First-principles data

Crystal  Symmetry  System  Functional  Remark  Result  experiment
Ge3PtSr(100) slab  I4mm, tetragonal  slab thickness = 4.5 Å  PBEsol  -  surface energy 0.9 J/m2  -
AlGaAs2  P3m1  -  PBE+D3  -  volume 24 Å³/atom  -
rhombohedral Bi  R-3m  (0001) surface, 11.6 Å film  PBEsol  -  density of states within about 0.2 eV of the Fermi level 0.164 states/eV per atom  -
PdSn4  -  slab cut parallel to the (110) plane, ca. 8 Å thick  PBEsol  doubtful  density of states within about 0.2 eV of the Fermi level 0.470 states/eV per atom  -
TaNb3N4  P-6m2  (11-20) surface, 5.9 Å film  PBEsol  -  mean distance to the nearest neighbour 2.060 Å; distance between the film's outermost nuclei 4.376 Å; shortest distance between two atoms 1.992 Å  -
Al5GaN6  Cm, monoclinic  neutral N monovacancy (site 4 of 6), periodic cell with 24 atoms  PBE  -  theoretical widest gap near the Fermi level 1.923 eV; theoretical gap between filled and empty levels 0.000 eV  -
O2Si(100) slab  Pna21, orthorhombic  slab thickness = 5.1 Å  LAK  -  electron affinity 2.8 eV  O2Si (amorphous): electron affinity 0.9 eV (298 K)
InGa7Se8  -  sheet  PBEsol  -  hole mass (harmonic mean over directions) 3.243 m_e  -